r2SCAN+rVV10 gives HBr/Ge(100) at a coverage of 6.3 HBr per nm², starting from the clean p(2×2) buckled-dimer surface (periodic surface cell, 1.28 nm² in area) (remark: a rebuilt layer, which a real surface needn't reach; from a provisional projection) a baseline mean ICOHP per surviving Ge–Ge back bond, prior to modification, surface Ge that goes on to bond 1 added H of -4.71 eV and a post-modification mean ICOHP of surviving Ge-Ge back bonds at surface Ge bonded to 1 added H of -5.27 eV.
r2SCAN gives a Ga atom (bonded to 4 O; 3.40 Å from the defect) at an O vacancy (charge 0; the missing O was bonded to 2 In and 2 Zn; nearest metals In at 1.5 Å, Zn at 2.3 Å, In at 2.3 Å, Zn at 3.3 Å and Ga at 3.4 Å) in low-density non-crystalline InGaZnO₄ (mass density 5.24 g/cm³) (remark: such values missed their lab check; a learned potential made the glass) a NQCC C_Q for Ga-71 of 16.5 MHz and an EFG asymmetry parameter η of 0.72.
r2SCAN+rVV10 gives a C atom (bonded to 3 H and Ga; C-Ga 1.96 Å) of intact adsorbed GaMe3 on clean monoclinic HfO₂(-111) surface (at a coverage of 0.76/nm²) a r(C-H) of 1.09 Å and a height h above the top non-H atom of the adsorbate-free slab of 3.0 Å.
r2SCAN gives a Zn atom (bonded to 3 O; to 4 O without the defect; 1.70 Å from the defect) at an O vacancy (charge 0; the missing O was bonded to 2 In and 2 Zn; nearest metals Zn at 1.7 Å, In at 2.0 Å, Zn at 2.3 Å, In at 2.5 Å and In at 3.2 Å) in amorphous In-Ga-Zn-O (In:Ga:Zn = 3:1:2) (remark: not checked against measurements; a learned potential made the glass; it may ionize in a larger cell; with the core hole its sign may differ) an initial-state Zn 1s core-level binding energy shift relative to the Zn average in the defect-free film of 1.01 eV and an initial-state zinc 1s core-electron binding energy minus that of the same atom without the defect of 0.78 eV.
transition-state theory on optB88-vdW//r2SCAN+rVV10 predicts that the reaction FC6H4NH2 → C6H5FN* + H* (by N-H scission) on clean Ru(0001) (at a gas pressure of 10 Pa, in a 1.01 nm² simulation cell) (remark: r2SCAN+rVV10 missed its lab check on sticking probabilities; assumes that the H is carried off; with estimated vibrations) has a log10 of the site-normalised net rate (s⁻¹) at 150 °C, parallel reactions not considered of 3.5, a log10 of the site-normalised net rate (s⁻¹) at 250 °C, parallel reactions not considered of 4.3, a log10 of the site-normalised net rate (s⁻¹) at 350 °C, parallel reactions not considered of 4.3 and a log10 of the site-normalised net rate (s⁻¹) at 450 °C, parallel reactions not considered of 4.3.
HSE06 gives Au_Si in beta-Si₃N₄ (charge +1, spin 1, about C1 symmetry, nucleus: N with 3 Si at 1.76 to 1.77 Å, 2.5 Å from the atom with the most spin) a ¹⁴N Fermi contact hyperfine constant of 7.81 MHz, a ¹⁴N anisotropic hyperfine constant b (A∥ = a + 2b) of 6.30 MHz, a ¹⁴N quadrupole coupling constant e²qQ/h of -0.55 MHz, an EFG asymmetry parameter η of 0.16, a Voronoi spin population of the atom of 0.229 electrons and a s-orbital spin population in the atom's PAW sphere of 0.009 electrons.
PBEsol on r2SCAN+rVV10 geometries predicts that anatase TiO₂:Sc,Li (1 Sc replacing Ti, 1 interstitial Li, 8-formula-unit cell) (most stable of the configurations tested, unstressed, P1 space group, axes in the ideal anatase setting with a ≤ b) (remark: not checked against measurements; functionals give different space groups) has a mean Z*aa(O) of -3.14 e, a bb component of the Born effective charge tensor averaged over O sites of -3.10 e, a mean O Born charge Z* parallel to the c axis of -2.73 e, a mean Z*aa(Li) of 0.91 e, a bb component of the Born effective charge tensor averaged over Li sites of 0.87 e and a mean Li Born charge Z* parallel to the c axis of 0.95 e.
HSE06 on r2SCAN+rVV10 geometries predicts that antipolar orthorhombic (Pbca) ZrO2 with Ti on 18.8% of the cation sites (stress-free, one quasi-random Zr26Ti6O64 cell) (remark: not checked against measurements) has a ΔE relative to the polar Pca2_1 phase of 14.6 meV per formula unit.